B2 Ir2 Lu1 (I4/mmm)
functional: PBEsol
theoretical density: 15.15 g/cc
density of states at the Fermi level: 0.34 per eV per atom

H1 Re3 (P6$_{3}$22)
functional: r2SCAN
theoretical density: 20.29 g/cc
energy relative to competing phases: 20 meV atom⁻¹
cohesive energy: 6.22 eV/atom
density of states at the Fermi level: 0.40 per eV per atom